Within HSE06 ΔSCF on r2SCAN+rVV10 geometries, a surface Zn atom (bonded to 3 O, and to Cl of the adsorbate; 1.3 Å below the adsorbate-free surface's top heavy atom) beside reacted AlMe2Cl (split into C2H6Al (on O) and Cl (on Zn)) on hydroxylated wurtzite ZnO(0001) (5.6 bridging OH/nm²) (adsorbed at a surface density of 0.92 × 10¹⁴ per cm²) (remark: its lab check passed, but had no case like this; the slab has an unscreened polarization field; the slab's own field lowers the top's lines by roughly 0.2 eV against the substrate's; its calibration, in a metal, may not carry over; other products may be lower) is found to have a Zn 2p3/2 core-electron binding energy (CEBE) from the adsorbate-free substrate's vacuum level on a scale anchored to one measured line of 1024.53 eV.
A surface Zn atom (bonded to 2 O, and to Ru of the adsorbate; 0.9 Å below the adsorbate-free surface's top heavy atom) beside intact adsorbed Ru(EtCp)2 on bare, unpassivated amorphous InGaZnO4 (adsorbed at a surface density of 0.86 × 10¹⁴ per cm²) was studied in HSE06 ΔSCF on r2SCAN+rVV10 geometries (remark: its lab check passed, but had no case like this; one small patch, and a learned potential made the glass; its calibration, in a metal, may not carry over; a bond of the surface opens), where its Zn 2p3/2 core-electron binding energy (CEBE) from the adsorbate-free substrate's vacuum level on a scale anchored to one measured line equals 1027.75 eV.